Calculated properties

lanthanum gallate/sodium antimonate heterojunction (substrate: SrTiO3(001)) by a dielectric-dependent hybrid + spin-orbit coupling (remark: this method failed a lab check: barrier for electrons) -> barrier height for electrons going from LaGaO3 to NaSbO3 -3.12 eV
GaAs0.25Sb0.75/GaAs on In0.3125Ga0.6875As(001) by HSE06 + spin-orbit coupling -> barrier height for electrons going from GaAs0.25Sb0.75 to GaAs -0.378 eV, barrier height for holes going from GaAs0.25Sb0.75 to GaAs 0.640 eV, calculated band gap Eg of GaAs0.25Sb0.75 0.692 eV, calculated band gap Eg of GaAs 0.954 eV
In0.3125Ga0.6875As0.4375P0.5625/In0.4375Al0.375Ga0.1875P heterojunction (substrate: GaAs(001)) by HSE06 + spin-orbit coupling -> barrier height for electrons going from In0.3125Ga0.6875As0.4375P0.5625 to In0.4375Al0.375Ga0.1875P 0.136 eV, barrier height for holes going from In0.3125Ga0.6875As0.4375P0.5625 to In0.4375Al0.375Ga0.1875P 0.474 eV, calculated band gap Eg of In0.3125Ga0.6875As0.4375P0.5625 1.54 eV, calculated band gap Eg of In0.4375Al0.375Ga0.1875P 2.15 eV
zinc selenide/ZnCdS (Zn content 25%) heterojunction (substrate: GaAs(110)) by HSE06 + spin-orbit coupling -> barrier height for electrons going from ZnSe to Zn0.25Cd0.75S -0.525 eV, barrier height for holes going from ZnSe to Zn0.25Cd0.75S 0.497 eV, calculated band gap Eg of ZnSe 2.32 eV, calculated band gap Eg of Zn0.25Cd0.75S 2.29 eV
In0.6875Al0.25Ga0.0625As/Al0.0625Ga0.9375As0.0625Sb0.9375 heterojunction (substrate: InP(001)) by HSE06 + spin-orbit coupling -> barrier height for electrons going from In0.6875Al0.25Ga0.0625As to Al0.0625Ga0.9375As0.0625Sb0.9375 0.667 eV, barrier height for holes going from In0.6875Al0.25Ga0.0625As to Al0.0625Ga0.9375As0.0625Sb0.9375 -0.865 eV, calculated band gap Eg of In0.6875Al0.25Ga0.0625As 0.911 eV, calculated band gap Eg of Al0.0625Ga0.9375As0.0625Sb0.9375 0.713 eV
GaAs0.1875Sb0.8125/In0.75Al0.25As on InP(110) by HSE06 + spin-orbit coupling -> barrier height for electrons going from GaAs0.1875Sb0.8125 to In0.75Al0.25As -0.465 eV, barrier height for holes going from GaAs0.1875Sb0.8125 to In0.75Al0.25As 0.740 eV, calculated band gap Eg of GaAs0.1875Sb0.8125 0.625 eV, calculated band gap Eg of In0.75Al0.25As 0.900 eV
CdSe/Cd0.4375Mg0.5625Se on ZnTe(001) by HSE06 + spin-orbit coupling -> barrier height for electrons going from CdSe to Cd0.4375Mg0.5625Se 0.666 eV, barrier height for holes going from CdSe to Cd0.4375Mg0.5625Se 0.371 eV, calculated band gap Eg of CdSe 1.38 eV, calculated band gap Eg of Cd0.4375Mg0.5625Se 2.42 eV
InGaAs (In content 31.25%)/gallium arsenide heterojunction (substrate: In0.25Al0.75As(001)) by HSE06 + spin-orbit coupling -> barrier height for electrons going from In0.3125Ga0.6875As to GaAs 0.246 eV, barrier height for holes going from In0.3125Ga0.6875As to GaAs -0.0496 eV, calculated band gap Eg of In0.3125Ga0.6875As 0.801 eV, calculated band gap Eg of GaAs 0.997 eV
GaAsSb (Sb content 50%)/aluminum arsenide heterojunction (substrate: In0.49Ga0.51As(110)) by HSE06 + spin-orbit coupling -> barrier height for electrons going from GaAs0.5Sb0.5 to AlAs 0.214 eV, barrier height for holes going from GaAs0.5Sb0.5 to AlAs 0.852 eV, calculated band gap Eg of GaAs0.5Sb0.5 0.760 eV, calculated band gap Eg of AlAs 1.83 eV
ZnCdSe (Zn content 25%)/MgSSe (Se content 50%) heterojunction (substrate: InP(001)) by HSE06 + spin-orbit coupling -> barrier height for electrons going from Zn0.25Cd0.75Se to MgS0.5Se0.5 1.20 eV, barrier height for holes going from Zn0.25Cd0.75Se to MgS0.5Se0.5 1.08 eV, calculated band gap Eg of Zn0.25Cd0.75Se 1.51 eV, calculated band gap Eg of MgS0.5Se0.5 3.79 eV
In0.5Ga0.5As0.9375Sb0.0625/Al0.1875Ga0.8125As0.5625Sb0.4375 heterojunction (substrate: InP(001)) by HSE06 + spin-orbit coupling -> barrier height for electrons going from In0.5Ga0.5As0.9375Sb0.0625 to Al0.1875Ga0.8125As0.5625Sb0.4375 0.563 eV, barrier height for holes going from In0.5Ga0.5As0.9375Sb0.0625 to Al0.1875Ga0.8125As0.5625Sb0.4375 -0.190 eV, calculated band gap Eg of In0.5Ga0.5As0.9375Sb0.0625 0.562 eV, calculated band gap Eg of Al0.1875Ga0.8125As0.5625Sb0.4375 0.935 eV
GaAs0.9375P0.0625/In0.125Ga0.875As0.8125P0.1875 on GaAs(001) by HSE06 + spin-orbit coupling -> barrier height for electrons going from GaAs0.9375P0.0625 to In0.125Ga0.875As0.8125P0.1875 -0.0734 eV, barrier height for holes going from GaAs0.9375P0.0625 to In0.125Ga0.875As0.8125P0.1875 0.0211 eV, calculated band gap Eg of GaAs0.9375P0.0625 1.35 eV, calculated band gap Eg of In0.125Ga0.875As0.8125P0.1875 1.30 eV
GaAsSb (Sb content 75%)/InAlAs (In content 50%) heterojunction (substrate: InP(001)) by HSE06 + spin-orbit coupling -> barrier height for electrons going from GaAs0.25Sb0.75 to In0.5Al0.5As -0.130 eV, barrier height for holes going from GaAs0.25Sb0.75 to In0.5Al0.5As 0.925 eV, calculated band gap Eg of GaAs0.25Sb0.75 0.634 eV, calculated band gap Eg of In0.5Al0.5As 1.43 eV
In0.25Ga0.75As0.75Sb0.25/Al0.5625Ga0.4375As0.375Sb0.625 heterojunction (substrate: InP(001)) by HSE06 + spin-orbit coupling -> barrier height for electrons going from In0.25Ga0.75As0.75Sb0.25 to Al0.5625Ga0.4375As0.375Sb0.625 0.817 eV, barrier height for holes going from In0.25Ga0.75As0.75Sb0.25 to Al0.5625Ga0.4375As0.375Sb0.625 0.0185 eV, calculated band gap Eg of In0.25Ga0.75As0.75Sb0.25 0.534 eV, calculated band gap Eg of Al0.5625Ga0.4375As0.375Sb0.625 1.37 eV
AlGaN (Al content 62.5%)/aluminum nitride heterojunction (substrate: In0.0625Al0.9375N(10−10)) by HSE06 + spin-orbit coupling -> barrier height for electrons going from Al0.625Ga0.375N to AlN 0.548 eV, calculated band gap Eg of Al0.625Ga0.375N 4.64 eV, calculated band gap Eg of AlN 5.55 eV
In0.625Al0.1875Ga0.1875As/InGaP (In content 68.75%) heterojunction (substrate: InP(001)) by HSE06 + spin-orbit coupling -> barrier height for electrons going from In0.625Al0.1875Ga0.1875As to In0.6875Ga0.3125P 0.246 eV, barrier height for holes going from In0.625Al0.1875Ga0.1875As to In0.6875Ga0.3125P 0.227 eV, calculated band gap Eg of In0.625Al0.1875Ga0.1875As 0.856 eV, calculated band gap Eg of In0.6875Ga0.3125P 1.33 eV